Simulation summary

* Pb3MgNb2O9 in P-3m1, gap: HSE06, wavelength: 589, thickness: 500: PBE with spin-orbit coupling, by independent particles and with the shift to HSE06's gap, at 589 nm real part of the refractive index at 589 nm including spin-orbit effects (provided the direct gap exceeds the photon energy) 2.72, birefringence at 589 nm (if below the direct band gap, with SOC) 0.067